We ran r2SCAN+rVV10 with HSE06 band edges on magnesium orthosilicate (100) (Pnma)/molybdenum diselenide (0001) (P6_3/mmc) and found that its E_v(Mg2SiO4) - E_v(MoSe2) is -1.06 eV and its E_c(Mg2SiO4) - E_c(MoSe2) is 4.32 eV.